Within GGA-PBEsol, monoclinic Ba2 C3 Cd1 N6 [C2/m, No. 12] is found to have a volumetric mass density of 4.091 g/cm3, a mean nearest-neighbor separation of 1.585 Å, an a of 6.918 Å, a unit-cell parameter b of 11.96 Å, a unit cell dimension c of 5.551 Å and an angle β between the conventional lattice vectors a and c of 116.3 deg.
Within GGA-PBEsol, orthorhombic Fe1 Mn1 Pt1 [Imm2, No. 44] (remark: not the ground state) is found to have a volumetric mass density of 12.99 g/cm3, a mean nearest-neighbor separation of 2.572 Å, an a of 2.730 Å, a unit-cell parameter b of 3.390 Å, a unit cell dimension c of 8.448 Å and a mean bond length between the Pt site and its 12 nearest neighbours of 2.659 Å.